Computed values

DFT (LDA) run on SnGeBi4S8, 2D form finished: conduction band minimum below the vacuum level = 5.41 eV